DFT results

A surface Co atom (bonded to 9 Co, and to F of the adsorbate; level with the adsorbate-free surface's top heavy atom; one of 7 alike) beside the adsorbed product of the step WF6 → WF5* + F* on bare (0001)-oriented cobalt surface (coverage 1.19 per nm²) was studied in RPBE ΔSCF on r2SCAN+rVV10 geometries (remark: its lab check passed, but had no case like this; the product may have lower forms; about the mean of a spin-split line), where its core-level Co 2p3/2 binding-energy shift (relative to the substrate's own line) equals -0.19 eV.